Calculated properties

Compound; Space group; Functional; Shear modulus [GPa]; Young's modulus [GPa]; Poisson ratio; Density [g/cm³]; Hydrostatic bulk modulus [GPa]; Universal anisotropy index
SrPd3Al2; P6/mmm; r2SCAN; 53.0; 137; 0.29; 6.91; 107; 0.05